DFT results

| compound | system | method | remark | result |
|---|---|---|---|---|
| hydroxylated m-HfO2(-111) with terminal and bridging OH coverages of 2.3 and 2.3 nm⁻² | surface O atom (bonded to H and Hf, and to Zr of the adsorbate; level with the adsorbate-free surface's top heavy atom) beside intact adsorbed Zr(NMe2)4, adsorbate coverage of 0.76 per nm² | r2SCAN ΔSCF on r2SCAN+rVV10 geometries | its lab check passed, but had no case like this; at best metastable, as a reacted form is lower | O 1s core ionization energy (relative to the vacuum level of the surface with no adsorbate, calibrated using one experimental peak) 536.88 eV; O 1s CLS relative to the substrate component 1.67 eV; initial-state term of ΔEB(O 1s) relative to the substrate line 0.82 eV; screening component of the substrate-referenced oxygen 1s binding-energy shift 0.85 eV |
| amorphous SiO2 with a surface F coverage of 4.1 nm⁻² | etch step (*O)2SiF2 + CF2(g) → (*O)SiF2-CF2-*O (CF2 inserting into the Si-O back bond), site with one Si initially coordinated to two F (1.56, 1.58 Å) and two O (1.60, 1.61 Å), cleavage of its 1.61 Å bond, 1.45 nm² surface cell | HSE06-D3(BJ)//r2SCAN+rVV10 | r2SCAN+rVV10 missed its lab check on barriers; one patch of a glass that a learned potential made; one site of one small amorphous model; the surface is metastable, as it has a lower form | energy barrier from the adsorbed reactants to the transition state 0.55 eV; TS energy relative to isolated reactants 0.35 eV; reverse barrier 1.06 eV; ΔE‡_overall (maximum of Ej − Ei with state j after state i) 0.55 eV |
| gas-phase ligand exchange Al(CH3CH(CH3)O)(CH3)2 + AlH3 → AlH(CH3)2 + AlH2(CH3CH(CH3)O) | - | ωB97M-V//ωB97X-D3(BJ) | not checked against measurements | molar reaction enthalpy ΔrH at T = 298 K 3.4 kJ mol⁻¹; Gibbs free energy change for the reaction at 100 °C and 1 bar -2.9 kJ mol⁻¹; Gibbs free energy change for the reaction at 200 °C and 1 bar -5.1 kJ mol⁻¹; Gibbs free energy change for the reaction at 300 °C and 1 bar -7.3 kJ mol⁻¹; Gibbs free energy change for the reaction at 400 °C and 1 bar -9.6 kJ mol⁻¹ |
| gas-phase dissociative ionization e⁻ + B(OMe)2 → B(OMe)⁺ + OCH3 + 2 e⁻ | - | CCSD(T)//ωB97X-D3(BJ) | not checked against measurements | thermochemical threshold Eth(0 K) 12.60 eV |